Computed values

crystal & symmetry & system & theory & remark & ΔE$_{f}$ [eV] \\
\hline
NbTi$_{5}$ & P6/mmm, hexagonal & neutral Ti antisite on the Nb site (TiNb), supercell of 36 atoms, under titanium-rich conditions & r2SCAN+SOC & doubtful: it includes the strain energy of another functional's geometry & -0.01 \\
ordered RbBr$_{0.5}$I$_{0.5}$ & P4/mmm, tetragonal & neutral Br antisite on the I site (BrI), 32-atom host supercell, chemical potentials taken from the elemental phases & PET-OMat-S (machine-learned potential) & - & -0.56 \\
MoW$_{3}$Se$_{4}$Te$_{4}$ & Pm, monoclinic & neutral Mo antisite on the W site (MoW) (next to 2 Se, 4 Te and 2 W), 24-atom host supercell, chemical potentials taken from the elemental phases & rVV10 & - & -0.48 \\
RuNiAl3 & I4mm & neutral Al-on-Ni antisite, 25-atom cell, from the pure elements & MACE-MPA-0 (machine-learned potential) & - & 1.59 \\
CaCuF4 & I4/mcm & neutral H interstitial, 24-atom cell, from the pure elements & PBE & - & -0.01 \\
HfSSe & P3m1, trigonal & neutral Se antisite on the S site (SeS), in-plane strain: +1.5% biaxial, plane: (0001), cell size: 27 atoms, μ$_{i}$ = μ$_{i}$(pure element) & r²SCAN & doubtful: it includes the strain energy of another functional's geometry & 0.45 \\
WNbS$_{2}$Se$_{2}$ & P3m1, trigonal & neutral vacant W site (VW), 24-atom host supercell, chemical potentials taken from the elemental phases & PBE+D3(BJ) & - & 5.22 \\
GeSi5N8 & I-4 & neutral N vacancy (next to 1 Ge and 2 Si), 28-atom cell, from the pure elements & LDA & - & 4.68 \\